LiMgVO4 in Cmcm
functional: r2SCAN+D3
energy of formation: -2.76 eV/atom

rock-salt LiBr in Fm-3m
functional: DFT (PBE)
computed band gap: 4.91 eV
measured: band gap 7.6 eV (NaCl structure)